Computed values

CaMn4O5 (calcium manganese oxide) (C2/m) was studied in r²SCAN+U, where its magnetic moment per atom equals 0.00 μB per atom.
Ni6La6P16S (I-43m) was studied in DFT-r2SCAN, where its mean atomic volume equals 18.2 Å^3/atom.
Within r²SCAN+rVV10, Ru2TaIn intermetallic (Fm-3m) (temperature: 300, grain: 20) (remark: without scattering by electrons) is found to have a phonon thermal conductivity κph in the direction where it is highest, from the Boltzmann equation with r2SCAN at 300 K of 24.19 W/m·K, an isotopically pure average lattice thermal conductivity at 300 K (r2SCAN, BTE) of 26.11 W/m·K, an a-axis lattice thermal conductivity at 300 K (r2SCAN, phonon BTE) of 24.19 W/m·K, a r2SCAN lattice thermal conductivity κL in the b direction at 300 K from the phonon Boltzmann equation of 24.19 W/m·K and a phonon thermal conductivity along the c axis at 300 K from r2SCAN Boltzmann transport calculations of 24.19 W/m·K.
Rh2Ir intermetallic (I41/amd) was studied in r²SCAN, for the best-conducting or the mean polarisation, where its lowest plasmon energy for the most conductive or the average polarisation equals 9.23 eV.